According to GGA-PBE, W3Mo2Fe5P6 in Cm has an a of 12.61 angstrom, a lattice parameter b of 5.214 angstrom, a cell length c of 8.879 angstrom and an angle β between the conventional lattice vectors a and c of 134.7 degrees.

At the GGA-PBE level, InAl2N3 in Cm (-1.2% equibiaxial strain in (010)) shows an a of 11.91 angstrom, a lattice parameter b of 3.282 angstrom, a cell length c of 7.652 angstrom, a crystal density of 4.833 g cm⁻³, a mean distance to the closest neighbouring atom of 1.933 angstrom and a minimum first-shell distance around N of 1.849 angstrom.